rev-vdW-DF2 predicts that LaGaO3 [Pm-3m] (remark: doubtful) has a directional harmonic mean hole mass ⟨1/m_h*⟩⁻¹ of 1.010 m₀.
r2SCAN gives Na2LiRhH6 [P-3m1, #164] (remark: doubtful) a directional harmonic mean hole mass ⟨1/m_h*⟩⁻¹ of 3.440 m₀.
r2SCAN gives Cd3HgZnS5 [R3m, #160] a directional harmonic mean hole mass ⟨1/m_h*⟩⁻¹ of 0.351 m₀.
r2SCAN predicts that platinum(II) sulfide (PtS) [P4_2/m, #84] (+0.75% shear, axes [100] and [001]) (remark: doubtful) has a directional harmonic mean hole mass ⟨1/m_h*⟩⁻¹ of 0.699 m₀.
LDA predicts that BaSnHf2O6 [Fm-3m, #225] has a directional harmonic mean hole mass ⟨1/m_h*⟩⁻¹ of 0.829 m₀.
GAM gives C16H22O8 [P-1, #2] (external pressure of 1 GPa) (remark: doubtful) a directional harmonic mean hole mass ⟨1/m_h*⟩⁻¹ of 2.487 m₀.
PBEsol gives HfTiO4 [P-421m] (+1% biaxial strain in the (001) plane) a directional harmonic mean hole mass ⟨1/m_h*⟩⁻¹ of 2.724 m₀, an energy difference ΔE with respect to the unstrained lattice of 2.329 meV per atom and a mean in-plane stress σ_∥ (positive = tensile) of 3.577 GPa.
r2SCAN predicts that Ag3AlGa2S6 [P31c] (+0.8% uniaxial strain along [11-20]) (remark: doubtful) has a directional harmonic mean hole mass ⟨1/m_h*⟩⁻¹ of 0.619 m₀.
PBEsol gives PdGeS [Pca2_1, #29] (-0.75% equibiaxial strain in (010)) (remark: doubtful: the gap is so narrow that the bands may be inverted) a directional harmonic mean hole mass ⟨1/m_h*⟩⁻¹ of 0.369 m₀.
r2SCAN-L gives monoclinic indium germanate (+1.5% shear, axes [001] and [010]) a directional harmonic mean hole mass ⟨1/m_h*⟩⁻¹ of 1.312 m₀, an energy difference ΔE with respect to the unstrained lattice of 0.548 meV per atom and a shear stress of 0.925 GPa.
HSE06+D3(BJ) gives tin monoxide (SnO) [Pmn2_1, #31] (+4.5% shear, axes [100] and [001]) (remark: doubtful) a directional harmonic mean hole mass ⟨1/m_h*⟩⁻¹ of 0.664 m₀.
TASK gives KSrSb [P4/nmm, #129] (remark: doubtful) a directional harmonic mean hole mass ⟨1/m_h*⟩⁻¹ of 1.411 m₀.